Simulation summary

Compound; Case; Functional; Remark; Result
Sn_Ga-doped α-Ga2O3 (R-3c) at 6.25% Ga-site occupancy (2.6×10^21 cm^-3); neutral dopants in a periodic supercell, undoped r2SCAN lattice parameters, without SOC; LAK on r2SCAN geometries; the same calculation in HSE06 missed its lab check; "E_F − E_V 5.412 eV; electron Drude effective mass 0.548 m_0; unscreened plasma frequency 2.55 eV"
InAlP2 (P-4m2) with S on 6.25% of the P sites (1.4×10²¹ cm⁻³); ordered alloy, periodic array of neutral dopants, at the undoped r2SCAN lattice, no spin-orbit coupling; LAK on r2SCAN geometries; "the same calculation in HSE06 missed its lab check; the Fermi level is uncertain; the sampled k-points may miss some valleys"; E_F − E_V 2.704 eV
AlSb (F-43m) with Te on 1.56% of the Sb sites (2.7×10²⁰ cm⁻³); periodic array of neutral dopants, at the undoped r2SCAN+rVV10 lattice, no spin-orbit coupling; r2SCAN; the same calculation in HSE06 missed its lab check; "E_F − E_V 1.571 eV; electron Drude effective mass 0.394 m_0; unscreened plasma frequency 0.967 eV"